With HSE06+SOC, we obtain for the AlxGa1−xN (x = 0.125)–InxGa1−xN (x = 0.125) heterointerface, strained to GaN (10−10) a band offset CBM(In0.125Ga0.875N) − CBM(Al0.125Ga0.875N) of -0.422 eV, a calculated E_g(Al0.125Ga0.875N) of 3.418 eV and a calculated E_g(In0.125Ga0.875N) of 2.769 eV.
With r2SCAN with HSE06 band edges, we obtain for RuZn on amorphous Al2O3 (remark: a learned potential made the glass; doubtful) a hole Schottky barrier of 4.512 eV.
Calculations on the Zr5Pb3/6H-SiC(0001) metal-semiconductor junction with r2SCAN with HSE06 band edges (remark: this method failed its lab check) yield an electron Schottky barrier of 0.87 eV and a hole Schottky barrier of 2.04 eV.
With r2SCAN with hybrid band edges, we obtain for La0.7Si0.3O1.2N0.3/GaN (remark: a learned potential made the glass) a valence band offset (barrier for holes) of -0.402 eV.
Calculations on a film of La2SiO5(100) on cubic HfO2(110) with r2SCAN+rVV10 yield a W_sep of 1.41 J m⁻², a shortest nearest-neighbour distance across the interface of 2.06 Å and an interfacial dipole energy of -0.76 eV.
Calculations on the Ir2P/3C-SiC(110) metal-semiconductor junction with r2SCAN meta-GGA yield an interface energy per unit area of 1.72 J m⁻².
With r2SCAN with HSE06 band edges, we obtain for the interface between crystalline CdW and ZrO2, with 7 interfacial O atoms per nm² (remark: a learned potential made the glass; doubtful) a hole Schottky barrier of 3.285 eV.
Calculations on Ir(001) on NaTaO3(120) (orthorhombic perovskite structure) with r2SCAN+rVV10 with HSE06 band edges yield an electron Schottky barrier of 0.57 eV.
With r2SCAN meta-GGA, we obtain for LuTaO4/GaN (remark: a learned potential made the glass) an insulator mass density ρ of 8.455 g/cm³ and a relative permittivity of the insulating film at optical frequencies of 3.914.
With r2SCAN+rVV10 with HSE06 band edges, we obtain for SiTe2(0001)/PtS2(0001) (remark: this method failed a lab check: a barrier's change between two metals on one substrate) an electron Schottky barrier of 0.38 eV and a hole Schottky barrier of 0.82 eV.
Calculations on CuAl2(101)/BaS(100) with r2SCAN+rVV10 with HSE06 band edges (remark: this method failed a lab check: a barrier's change between two metals on one substrate) yield an electron Schottky barrier of 0.36 eV and a hole Schottky barrier of 2.71 eV.
With r2SCAN+rVV10, we obtain for Al-terminated LiAlO2(101) covered by Fe(110) an interfacial distance of 1.67 Å.
With r2SCAN+rVV10, we obtain for a film of Nb(110) on Sb2S3(100) (remark: this method failed a lab check: work of separation) a W_sep of 2.60 J m⁻².
Calculations on Pm-3m MgAg(100) on Cmcm HfGe2(010) with r2SCAN+rVV10 yield a W_sep of 2.23 J m⁻², a shortest nearest-neighbour distance across the interface of 2.65 Å and a work function of MgAg minus that of HfGe2 of 0.33 eV.
Calculations on a film of SiO2(001) (I-42d) on Nb(100) with r2SCAN+rVV10 (remark: this method missed its lab check) yield an out-of-plane high-frequency dielectric constant of the film of 2.21.
Calculations on ZrMo2 on Si(001) with r2SCAN with HSE06 band edges (remark: this method failed its lab check) yield an electron Schottky barrier of 0.31 eV and a hole Schottky barrier of 0.81 eV.